Relaxed structures from a DFT study of interstitial C near the interface of SiO2 on the polar faces of 4H-SiC (model 3)

They can include metastable forms and reference structures, such as a clean host or a free molecule. Learned potentials proposed many of the starting structures, and made any amorphous part.

A periodic cell (C92H8O62Si119, charge +1, net moment 1 μB), relaxed in HSE06:
281
Lattice="11.0972 0 0 -0.4268 11.089 0 -0.2774 0.1456 26.3739" pbc="T T T"
C 4.125 4.494 0.61
C 3.274 7.485 0.593
C 8.038 0.786 0.681
C 5.033 1.524 0.709
C 10.131 3.011 0.743
C 7.14 3.763 0.687
C 5.513 9.643 0.688
C 0.041 0.053 0.761
C 1.96 2.181 0.757
C 1.155 5.219 0.756
C 9.297 5.966 0.808
C 6.314 6.707 0.773
C 0.335 8.171 0.804
C 8.515 8.978 0.825
C 2.415 10.411 0.844
Si 3.716 2.749 1.241
Si 9.775 1.262 1.286
Si 6.741 2.025 1.315
Si 0.729 3.495 1.347
Si 8.851 4.241 1.333
Si 5.851 4.979 1.31
Si 2.867 5.739 1.268
Si 5.012 7.939 1.307
Si 4.191 10.882 1.288
Si -0.104 6.454 1.378
Si 8.03 7.203 1.358
Si 2.031 8.658 1.381
Si 10.231 9.445 1.417
Si 7.179 10.181 1.375
Si 1.628 0.543 1.631
C 9.729 1.273 3.21
C 6.729 2.019 3.207
C 3.723 2.759 3.171
C 0.747 3.495 3.239
C 8.854 4.234 3.227
C 5.859 4.976 3.202
C 2.885 5.727 3.182
C 8.016 7.214 3.242
C 5.009 7.938 3.205
C 7.167 10.16 3.248
C 4.17 10.885 3.205
C -0.098 6.456 3.262
C 2.04 8.663 3.268
C 10.177 9.423 3.294
C 1.615 0.541 3.422
Si 6.302 0.295 3.849
Si 8.439 2.506 3.841
Si 5.437 3.252 3.821
Si 2.459 3.998 3.829
Si 7.576 5.472 3.841
Si 4.583 6.212 3.832
Si 3.346 1.046 3.887
Si 0.31 1.79 3.91
Si 10.565 4.732 3.865
Si 1.611 6.94 3.871
Si 9.726 7.693 3.883
Si 6.723 8.43 3.851
Si 3.743 9.166 3.861
Si 0.768 9.883 3.947
Si 8.879 10.65 3.876
C 6.301 0.291 5.745
C 8.435 2.508 5.743
C 5.441 3.252 5.726
C 2.46 3.995 5.735
C 7.576 5.471 5.741
C 4.585 6.212 5.732
C 6.721 8.426 5.747
C 3.328 1.041 5.776
C 0.318 1.784 5.792
C 10.57 4.734 5.761
C 1.61 6.945 5.766
C 9.718 7.692 5.776
C 3.739 9.17 5.758
C 0.759 9.898 5.822
C 8.867 10.645 5.77
Si 5.864 4.981 6.347
Si 1.609 0.55 6.401
Si 9.711 1.281 6.384
Si 6.723 2.018 6.35
Si 3.739 2.769 6.366
Si 0.756 3.509 6.384
Si 8.862 4.239 6.358
Si 2.885 5.714 6.369
Si -0.098 6.459 6.385
Si 8.005 7.197 6.366
Si 5.014 7.933 6.364
Si 2.04 8.665 6.401
Si 10.14 9.413 6.408
Si 7.156 10.147 6.371
Si 4.172 10.891 6.378
C 6.72 2.013 8.24
C 8.868 4.243 8.247
C 5.859 4.983 8.239
C 1.601 0.551 8.301
C 9.714 1.277 8.265
C 3.729 2.767 8.253
C 0.757 3.506 8.279
C 2.877 5.714 8.263
C -0.096 6.467 8.28
C 8.008 7.2 8.255
C 5.01 7.93 8.257
C 2.032 8.669 8.291
C 10.139 9.418 8.302
C 7.156 10.139 8.267
C 4.162 10.888 8.264
Si 7.15 3.749 8.832
Si 10.984 0.055 8.929
Si 8.011 0.781 8.869
Si 5.002 1.534 8.865
Si 2.036 2.279 8.918
Si 10.143 2.997 8.878
Si 4.15 4.482 8.88
Si 1.174 5.229 8.908
Si 9.291 5.976 8.878
Si 6.304 6.709 8.865
Si 3.306 7.429 8.896
Si 0.322 8.191 8.924
Si 8.44 8.91 8.917
Si 5.443 9.654 8.875
Si 2.455 10.398 8.898
C 7.149 3.753 10.698
C 10.977 0.063 10.85
C 8.009 0.772 10.754
C 4.99 1.536 10.755
C 2.036 2.283 10.838
C 10.139 2.987 10.766
C 4.139 4.482 10.777
C 1.165 5.229 10.815
C 9.301 5.984 10.77
C 6.307 6.716 10.755
C 3.296 7.42 10.801
C 0.322 8.206 10.839
C 8.448 8.9 10.838
C 5.439 9.649 10.768
C 2.452 10.397 10.793
Si 6.719 2.022 11.28
Si 8.864 4.243 11.298
Si 5.863 4.982 11.301
Si 1.605 0.546 11.424
Si 0.722 3.503 11.427
Si 2.866 5.696 11.447
Si -0.098 6.479 11.435
Si 8.009 7.161 11.445
Si 5.007 7.919 11.367
Si 2.04 8.674 11.42
Si 7.154 10.139 11.377
Si 4.165 10.895 11.358
Si 9.676 1.295 11.459
Si 3.752 2.777 11.462
Si 10.142 9.434 11.501
C 6.712 2.002 13.096
C 8.882 4.258 13.117
C 5.842 4.995 13.12
C 1.62 0.555 13.308
C 0.683 3.505 13.333
C -0.075 6.5 13.342
C 4.997 7.893 13.274
C 2.069 8.678 13.338
C 7.14 10.118 13.254
C 4.183 10.895 13.255
C 9.636 1.311 13.443
C 2.861 5.68 13.397
C 7.996 7.123 13.404
C 3.781 2.792 13.464
C 10.153 9.459 13.474
Si 6.328 0.338 13.757
Si 6.704 8.384 13.836
Si 3.794 9.174 13.819
Si 3.347 1.04 13.905
Si 0.298 1.756 13.916
Si 8.276 2.667 13.871
Si 5.643 3.309 13.888
Si 10.476 4.793 13.857
Si 7.521 5.268 13.882
Si 4.615 6.135 13.859
Si 2.375 3.951 14.013
Si 1.635 6.967 13.994
Si 9.709 7.687 14.013
Si 0.83 9.935 13.99
Si 8.774 10.654 14.016
C 7.149 3.74 15.103
O 6.425 0.522 15.383
O 10.066 5.059 15.443
O 3.428 0.816 15.549
O 4.839 5.966 15.475
H 9.721 7.694 15.494
O 6.484 8.378 15.456
O 0.483 1.665 15.551
O 1.763 7.126 15.638
O 1.283 9.954 15.617
O 8.419 10.615 15.65
O 2.016 3.807 15.652
O 3.954 9.375 15.691
H 7.15 3.738 16.188
Si 2.668 10.496 16.25
Si 1.003 2.838 16.52
Si 7.09 11.101 16.461
Si 5.428 8.832 16.561
Si 10.359 4.971 17.025
Si 4.669 6.045 17.072
O 10.736 3.415 17.207
Si 1.827 6.665 17.195
O 6.199 10.012 17.326
O 7.93 1.188 17.451
O 0.583 5.739 17.478
O 3.147 5.798 17.473
O 5.025 7.596 17.482
O 5.54 4.936 17.823
O 2.829 10.59 17.808
O 9.268 5.644 18.005
C 1.878 2.3 18.098
O 1.811 7.819 18.327
Si 7.656 1.691 18.947
O 7.125 3.215 18.922
O 1.939 3.004 19.036
Si 5.813 4.121 19.202
O 10.558 7.683 19.415
Si 2.681 10.523 19.433
Si 9.644 6.332 19.458
O 4.599 3.162 19.649
O 6.564 0.742 19.684
Si 0.972 8.218 19.679
O 9.051 1.595 19.758
O 1.246 9.827 19.764
O 3.905 9.552 19.862
O 3.226 0.883 20.12
O 8.23 6.77 20.067
O 6.099 5.212 20.345
O 10.417 5.194 20.322
O 5.913 7.856 20.525
Si 3.934 2.198 20.786
Si 6.829 6.566 20.828
Si 4.83 8.937 21.041
O 1.446 7.629 21.117
Si 6.337 0.633 21.301
Si 9.126 1.672 21.37
O 5.112 1.585 21.716
O 5.625 10.184 21.71
O 3.005 3.065 21.768
O 9.516 3.165 21.785
Si 10.405 4.502 21.788
O 10.165 0.621 22.004
O 7.675 1.243 21.965
O 2.868 5.721 22.085
O 3.853 8.173 22.058
Si 2.523 7.292 22.288
O 0.76 4.189 22.383
O 7.138 6.38 22.401
Si 2.356 4.276 22.609
O 9.666 5.537 22.764
O 8.768 9.62 23.282
Si 8.295 5.977 23.448
Si 9.516 11.047 23.458
O 2.048 7.607 23.84
O -0.117 11.03 24.134
O 2.733 4.205 24.197
O 8.699 7.262 24.319
Si 8.084 8.723 24.442
O 9.032 0.825 24.463
O 7.812 4.884 24.505
O 6.478 8.611 24.543
O 5.305 4.156 24.62
O 7.136 2.42 24.68
O 3.982 9.109 24.699
O 5.977 11.091 24.679
O 4.088 6.411 24.774
Si 3.934 4.829 25.115
Si 3.181 7.736 25.054
Si 7.602 0.986 25.2
Si 6.777 3.874 25.207
Si 5.406 9.665 25.208
Si 0.829 0.396 25.582
O 1.369 1.966 25.732
O 8.559 9.412 25.816
O 1.749 10.553 25.811
H 4.763 1.651 25.985
H 9.887 3.181 26.02
H 0.821 5.356 26.032
H 9.05 6.129 26.093
H 6.055 6.854 26.053
H 0.054 8.328 26.082

A periodic cell (C92H8O62Si119), relaxed in HSE06:
281
Lattice="11.0972 0 0 -0.4268 11.089 0 -0.2774 0.1456 26.3739" pbc="T T T"
C 4.112 4.498 0.618
C 3.268 7.486 0.589
C 8.026 0.792 0.68
C 5.023 1.53 0.711
C 10.123 3.017 0.738
C 7.126 3.768 0.683
C 5.5 9.649 0.684
C 0.033 0.058 0.758
C 1.951 2.186 0.756
C 1.147 5.225 0.754
C 9.29 5.973 0.798
C 6.306 6.713 0.769
C 0.328 8.177 0.8
C 8.507 8.983 0.823
C 2.407 10.416 0.84
Si 3.707 2.754 1.248
Si 9.766 1.268 1.284
Si 6.731 2.031 1.318
Si 0.721 3.501 1.347
Si 8.841 4.247 1.327
Si 5.84 4.985 1.311
Si 2.859 5.744 1.273
Si 5.004 7.944 1.306
Si 4.181 10.889 1.291
Si -0.111 6.461 1.375
Si 8.022 7.209 1.356
Si 2.025 8.663 1.378
Si 10.224 9.45 1.416
Si 7.169 10.186 1.373
Si 1.62 0.548 1.631
C 9.726 1.281 3.205
C 6.724 2.027 3.205
C 3.719 2.765 3.172
C 0.744 3.503 3.236
C 8.85 4.242 3.219
C 5.855 4.985 3.199
C 2.881 5.736 3.183
C 8.012 7.221 3.238
C 5.005 7.947 3.201
C 7.162 10.168 3.243
C 4.165 10.893 3.204
C -0.101 6.465 3.256
C 2.037 8.672 3.264
C 10.174 9.432 3.29
C 1.612 0.549 3.419
Si 8.436 2.514 3.84
Si 5.434 3.26 3.824
Si 2.456 4.007 3.832
Si 7.573 5.48 3.84
Si 4.581 6.221 3.833
Si 6.298 0.303 3.851
Si 3.342 1.053 3.891
Si 0.308 1.798 3.911
Si 10.562 4.741 3.863
Si 1.608 6.95 3.873
Si 9.723 7.702 3.882
Si 6.719 8.438 3.851
Si 3.74 9.175 3.864
Si 0.765 9.891 3.949
Si 8.876 10.658 3.876
C 6.301 0.301 5.743
C 8.437 2.518 5.737
C 5.443 3.261 5.722
C 2.463 4.007 5.734
C 7.578 5.482 5.734
C 4.588 6.224 5.728
C 6.721 8.437 5.743
C 3.329 1.051 5.776
C 0.32 1.794 5.789
C 10.573 4.746 5.754
C 1.612 6.959 5.763
C 9.72 7.704 5.77
C 3.74 9.181 5.756
C 0.762 9.908 5.82
C 8.868 10.655 5.766
Si 5.866 4.991 6.347
Si 1.611 0.56 6.408
Si 9.713 1.291 6.385
Si 6.725 2.027 6.352
Si 3.742 2.78 6.37
Si 0.758 3.521 6.385
Si 8.864 4.249 6.355
Si 2.889 5.728 6.372
Si -0.094 6.473 6.385
Si 8.008 7.208 6.364
Si 5.015 7.944 6.37
Si 2.043 8.677 6.409
Si 10.143 9.424 6.412
Si 7.157 10.158 6.373
Si 4.172 10.9 6.386
C 6.726 2.024 8.235
C 8.875 4.255 8.234
C 5.865 4.993 8.231
C 8.016 7.213 8.244
C 1.608 0.563 8.301
C 9.72 1.289 8.259
C 3.737 2.779 8.251
C 0.765 3.521 8.272
C 2.888 5.733 8.259
C -0.087 6.486 8.271
C 5.014 7.943 8.257
C 2.041 8.685 8.295
C 10.147 9.433 8.301
C 7.161 10.152 8.261
C 4.166 10.899 8.267
Si 7.158 3.76 8.829
Si 10.992 0.072 8.936
Si 8.018 0.793 8.872
Si 5.008 1.544 8.873
Si 2.044 2.292 8.92
Si 10.149 3.01 8.873
Si 4.155 4.497 8.883
Si 1.185 5.25 8.903
Si 9.301 5.989 8.869
Si 6.311 6.721 8.861
Si 3.311 7.447 8.916
Si 0.334 8.21 8.934
Si 8.446 8.925 8.916
Si 5.449 9.667 8.885
Si 2.461 10.412 8.921
C 7.162 3.763 10.688
C 9.32 5.995 10.747
C 6.321 6.725 10.735
C -0.111 0.084 10.85
C 8.022 0.785 10.751
C 5.001 1.542 10.755
C 2.049 2.301 10.827
C 10.151 3.003 10.751
C 4.147 4.497 10.774
C 1.181 5.257 10.794
C 3.306 7.443 10.821
C 0.342 8.231 10.845
C 8.458 8.915 10.825
C 5.45 9.662 10.77
C 2.459 10.418 10.816
Si 6.729 2.032 11.281
Si 8.879 4.259 11.289
Si 5.877 4.996 11.291
Si 1.609 0.578 11.449
Si 0.739 3.532 11.399
Si -0.082 6.501 11.426
Si 8.027 7.169 11.422
Si 5.029 7.929 11.382
Si 7.164 10.151 11.386
Si 4.177 10.901 11.393
Si 9.688 1.317 11.465
Si 3.767 2.787 11.466
Si 2.876 5.714 11.462
Si 2.056 8.702 11.482
Si 10.15 9.452 11.501
C 6.726 2.011 13.091
C 8.902 4.271 13.104
C 5.86 5.002 13.103
C 1.619 0.601 13.331
C 0.708 3.562 13.265
C -0.06 6.527 13.32
C 8.032 7.121 13.345
C 5.037 7.894 13.254
C 7.154 10.127 13.26
C 4.201 10.892 13.279
C 9.639 1.339 13.44
C 3.803 2.792 13.444
C 2.873 5.695 13.419
C 2.091 8.719 13.419
C 10.154 9.48 13.448
Si 6.336 0.346 13.769
Si 10.508 4.818 13.823
Si 4.641 6.151 13.85
Si 6.75 8.365 13.828
Si 3.369 1.03 13.924
Si 0.291 1.849 13.95
Si 8.284 2.684 13.861
Si 5.656 3.32 13.875
Si 7.54 5.284 13.857
Si 2.394 3.938 14.007
Si 1.636 6.993 14.018
Si 9.721 7.705 13.982
Si 3.863 9.166 13.958
Si 0.809 9.984 14.024
Si 8.788 10.676 14.009
C 7.167 3.762 15.089
O 6.465 0.56 15.385
O 10.163 5.036 15.426
O 3.398 0.82 15.548
O 4.871 5.933 15.458
H 9.717 7.693 15.462
O 6.717 8.258 15.451
O 2.016 3.622 15.617
O 4.229 9.124 15.591
O 8.472 10.675 15.646
O 1.661 7.105 15.669
O 0.997 10.16 15.668
Si 0.836 2.536 16.122
H 7.165 3.762 16.173
Si 2.316 0.134 16.537
Si 5.559 8.728 16.477
Si 7.112 11.091 16.453
Si 10.464 4.824 16.992
O 1.388 1.349 17.074
O 10.791 3.239 17.064
Si 4.724 6.032 17.055
Si 1.813 6.632 17.212
O 6.297 9.936 17.266
O 7.901 1.177 17.478
O 0.668 5.577 17.523
O 3.194 5.872 17.459
O 5.242 7.51 17.488
O 5.493 4.836 17.8
O 2.618 10.605 17.82
O 9.341 5.45 17.982
O 1.729 7.757 18.373
Si 7.577 1.646 18.966
O 7.02 3.158 18.998
Si 5.703 4.071 19.206
C 1.244 2.996 19.396
Si 9.595 6.207 19.419
O 10.477 7.581 19.425
Si 2.553 10.5 19.429
O 6.5 0.669 19.692
O 4.47 3.123 19.651
Si 0.881 8.152 19.705
O 8.956 1.58 19.802
O 1.148 9.76 19.828
O 0.505 2.336 19.921
O 8.131 6.626 19.933
O 3.816 9.566 19.857
O 3.079 0.882 20.118
O 5.953 5.182 20.349
O 10.343 5.119 20.37
O 5.858 7.833 20.486
Si 3.856 2.145 20.798
Si 6.755 6.521 20.759
Si 4.753 8.899 20.997
O 1.34 7.563 21.155
Si 6.269 0.565 21.303
Si 9.038 1.652 21.404
O 5.035 1.515 21.708
O 5.55 10.121 21.717
O 2.943 3.02 21.801
Si 10.329 4.45 21.841
O 9.388 3.145 21.869
O 10.117 0.628 22.016
O 7.597 1.172 21.995
O 3.786 8.11 22.01
O 2.788 5.671 22.105
O 7.132 6.378 22.329
Si 2.455 7.247 22.289
O 0.689 4.119 22.432
Si 2.288 4.231 22.642
O 9.639 5.515 22.817
O 8.761 9.619 23.282
Si 8.242 5.985 23.424
Si 9.501 11.047 23.464
O 2.025 7.586 23.852
O -0.127 11.038 24.132
O 2.683 4.186 24.227
O 8.654 7.265 24.298
Si 8.064 8.73 24.438
O 9.019 0.811 24.48
O 7.71 4.928 24.492
O 6.459 8.63 24.54
O 5.249 4.092 24.631
O 7.153 2.434 24.674
O 3.969 9.097 24.688
O 5.948 11.108 24.684
O 4.073 6.389 24.768
Si 3.171 7.721 25.049
Si 3.9 4.81 25.123
Si 7.585 0.992 25.202
Si 6.738 3.872 25.205
Si 5.383 9.675 25.204
Si 0.82 0.401 25.581
O 1.361 1.971 25.73
O 8.552 9.405 25.813
O 1.743 10.561 25.807
H 4.751 1.659 25.987
H 9.882 3.185 26.015
H 0.816 5.362 26.03
H 6.049 6.859 26.049
H 9.041 6.139 26.083
H 0.048 8.336 26.077

A periodic cell (C92H8O62Si119, charge -1, net moment 1 μB), relaxed in HSE06:
281
Lattice="11.0972 0 0 -0.4268 11.089 0 -0.2774 0.1456 26.3739" pbc="T T T"
C 4.109 4.5 0.623
C 3.275 7.486 0.592
C 8.036 0.796 0.67
C 5.024 1.528 0.709
C 10.127 3.016 0.735
C 7.122 3.767 0.677
C 5.509 9.653 0.684
C 0.039 0.056 0.759
C 1.954 2.184 0.756
C 1.15 5.223 0.754
C 9.291 5.97 0.79
C 6.308 6.713 0.769
C 0.333 8.174 0.798
C 8.514 8.981 0.814
C 2.412 10.414 0.844
Si 3.709 2.754 1.246
Si 9.771 1.267 1.28
Si 6.735 2.029 1.309
Si 0.723 3.5 1.344
Si 8.839 4.244 1.317
Si 5.839 4.985 1.308
Si 2.861 5.746 1.275
Si 8.025 7.207 1.349
Si 5.009 7.946 1.302
Si 4.187 10.886 1.289
Si -0.11 6.457 1.37
Si 2.03 8.658 1.376
Si 10.228 9.448 1.411
Si 7.178 10.188 1.363
Si 1.624 0.545 1.63
C 9.727 1.276 3.203
C 6.724 2.02 3.199
C 3.718 2.759 3.171
C 0.743 3.498 3.234
C 8.848 4.236 3.213
C 5.853 4.979 3.198
C 2.879 5.731 3.184
C 8.013 7.215 3.233
C 5.006 7.942 3.2
C 7.166 10.162 3.237
C 4.166 10.887 3.202
C -0.103 6.458 3.253
C 2.037 8.664 3.263
C 10.175 9.425 3.287
C 1.611 0.542 3.419
Si 6.299 0.296 3.845
Si 8.435 2.508 3.835
Si 5.433 3.254 3.82
Si 2.454 4 3.831
Si 7.571 5.473 3.836
Si 4.579 6.215 3.832
Si 6.72 8.432 3.846
Si 3.342 1.046 3.889
Si 0.307 1.792 3.909
Si 10.559 4.734 3.859
Si 1.605 6.943 3.872
Si 9.722 7.695 3.88
Si 3.74 9.167 3.862
Si 0.765 9.884 3.947
Si 8.877 10.651 3.872
C 6.298 0.289 5.737
C 8.432 2.508 5.732
C 5.438 3.251 5.717
C 2.458 3.996 5.731
C 7.573 5.471 5.731
C 4.582 6.213 5.726
C 6.718 8.425 5.738
C 3.326 1.041 5.772
C 0.316 1.784 5.786
C 10.567 4.735 5.751
C 1.607 6.946 5.762
C 9.716 7.691 5.767
C 3.736 9.169 5.754
C 0.757 9.897 5.817
C 8.865 10.644 5.762
Si 6.719 2.017 6.348
Si 5.861 4.979 6.346
Si 1.607 0.549 6.405
Si 9.708 1.28 6.382
Si 3.737 2.769 6.369
Si 0.753 3.51 6.385
Si 8.859 4.238 6.355
Si 2.883 5.716 6.373
Si -0.1 6.46 6.387
Si 8.004 7.196 6.364
Si 5.011 7.932 6.368
Si 2.037 8.664 6.408
Si 10.139 9.411 6.41
Si 7.153 10.144 6.368
Si 4.169 10.889 6.381
C 6.715 2.01 8.228
C 3.727 2.765 8.247
C 8.867 4.24 8.233
C 5.856 4.977 8.229
C 8.009 7.196 8.243
C 1.6 0.548 8.294
C 9.711 1.274 8.254
C 0.757 3.506 8.27
C 2.878 5.715 8.26
C -0.095 6.467 8.273
C 5.006 7.926 8.252
C 2.032 8.666 8.291
C 10.139 9.413 8.296
C 7.153 10.134 8.252
C 4.159 10.885 8.259
Si 7.15 3.745 8.829
Si 10.982 0.051 8.928
Si 8.005 0.775 8.862
Si 4.997 1.53 8.87
Si 2.035 2.277 8.921
Si 10.142 2.996 8.874
Si 4.146 4.48 8.887
Si 1.175 5.231 8.912
Si 9.294 5.972 8.876
Si 6.303 6.704 8.862
Si 3.303 7.428 8.916
Si 0.324 8.189 8.94
Si 8.437 8.908 8.916
Si 5.441 9.649 8.88
Si 2.453 10.395 8.911
C 7.999 0.762 10.731
C 4.984 1.528 10.749
C 10.142 2.984 10.748
C 7.152 3.746 10.687
C 6.311 6.704 10.734
C 2.035 2.281 10.825
C 4.135 4.478 10.775
C 1.168 5.232 10.807
C 9.311 5.976 10.755
C 3.295 7.418 10.815
C 0.329 8.203 10.85
C 8.446 8.895 10.823
C 5.437 9.64 10.759
C 2.448 10.396 10.796
C 10.546 11.147 10.832
Si 6.713 2.013 11.275
Si 8.871 4.238 11.299
Si 5.864 4.975 11.298
Si 1.597 0.548 11.432
Si 9.663 1.288 11.435
Si 0.729 3.508 11.421
Si 8.015 7.149 11.43
Si 5.017 7.907 11.38
Si 7.148 10.13 11.382
Si 4.163 10.882 11.382
Si 3.749 2.771 11.478
Si 2.864 5.691 11.476
Si -0.093 6.473 11.454
Si 2.047 8.682 11.473
Si 10.139 9.43 11.507
C 6.706 1.991 13.079
C 8.893 4.25 13.113
C 5.844 4.98 13.108
C 5.024 7.87 13.247
C 1.595 0.572 13.3
C 0.691 3.515 13.299
C 7.134 10.105 13.251
C 4.183 10.875 13.254
C 9.611 1.304 13.364
C 2.855 5.666 13.426
C -0.069 6.489 13.359
C 8.017 7.099 13.351
C 2.083 8.701 13.384
C 3.777 2.776 13.457
C 10.142 9.456 13.455
Si 6.312 0.326 13.759
Si 8.272 2.653 13.846
Si 6.732 8.346 13.834
Si 3.342 1.008 13.911
Si 0.25 1.786 13.866
Si 5.636 3.294 13.878
Si 10.493 4.77 13.879
Si 7.524 5.256 13.864
Si 4.62 6.13 13.856
Si 3.849 9.151 13.94
Si 1.645 6.99 14.022
Si 9.707 7.681 13.996
Si 0.811 9.961 14.029
Si 8.769 10.662 13.999
Si 2.362 3.911 14.076
C 7.152 3.726 15.085
O 6.43 0.555 15.369
O 3.384 0.795 15.513
O 0.181 1.816 15.474
O 10.126 4.923 15.484
O 4.845 5.923 15.462
H 9.691 7.668 15.476
O 6.698 8.253 15.454
O 4.228 9.125 15.562
O 8.435 10.694 15.627
O 1.99 3.676 15.692
O 1.759 7.19 15.65
O 1.062 10.098 15.651
H 7.153 3.722 16.169
Si 7.084 11.114 16.449
Si 5.538 8.741 16.481
Si 0.972 2.665 16.624
Si 1.993 11.109 16.584
Si 10.438 4.957 17.074
Si 4.694 6.038 17.062
Si 1.839 6.774 17.22
O 6.289 9.948 17.259
O -0.184 3.472 17.449
O 7.844 1.224 17.455
O 0.58 5.861 17.466
O 3.161 5.898 17.473
O 5.222 7.517 17.48
C 1.632 1.309 17.584
O 5.477 4.84 17.783
O 2.838 10.434 17.78
O 9.287 5.628 18.001
O 1.789 7.862 18.397
O 1.836 1.122 18.872
Si 7.591 1.702 18.96
O 7.063 3.23 19.02
Si 5.736 4.143 19.22
Si 9.594 6.373 19.439
O 10.521 7.705 19.442
Si 2.455 10.77 19.381
O 6.51 0.764 19.718
O 9.009 1.571 19.734
O 4.496 3.23 19.709
Si 0.932 8.288 19.717
O 1.11 9.88 19.839
O 3.664 9.595 19.884
O 8.15 6.832 19.982
O 5.999 5.326 20.286
O 10.319 5.238 20.36
O 3.486 0.805 20.468
O 5.835 7.992 20.507
Si 6.74 6.686 20.748
Si 3.999 2.246 20.923
Si 4.66 9.042 20.98
O 1.369 7.648 21.165
Si 6.301 0.685 21.337
Si 9.131 1.626 21.335
O 5.438 10.276 21.736
O 5.306 1.865 21.824
O 9.491 3.126 21.758
Si 10.334 4.492 21.787
O 2.985 3.09 21.86
O 10.216 0.629 21.992
O 7.732 1.109 21.977
O 2.819 5.741 22.111
O 3.819 8.178 22.072
O 7.099 6.47 22.325
Si 2.483 7.322 22.286
O 0.7 4.212 22.385
Si 2.293 4.309 22.635
O 9.56 5.447 22.817
O 8.779 9.634 23.269
Si 8.194 6.013 23.401
Si 9.531 11.059 23.433
O 2.039 7.601 23.872
O -0.111 11.026 24.135
O 2.633 4.263 24.244
O 8.679 7.274 24.276
Si 8.091 8.741 24.423
O 9.052 0.815 24.47
O 7.6 5.006 24.492
O 6.485 8.651 24.547
O 7.212 2.465 24.667
O 5.201 4.027 24.651
O 3.985 9.109 24.71
O 5.965 11.132 24.69
O 4.111 6.397 24.789
Si 3.192 7.726 25.046
Si 3.885 4.819 25.125
Si 7.616 1.009 25.183
Si 6.711 3.878 25.193
Si 5.402 9.692 25.199
Si 0.827 0.398 25.577
O 1.366 1.969 25.732
O 8.583 9.4 25.809
O 1.75 10.561 25.813
H 4.75 1.656 25.985
H 9.886 3.18 26.012
H 0.825 5.36 26.03
H 6.051 6.857 26.049
H 9.041 6.139 26.074
H 0.055 8.332 26.076
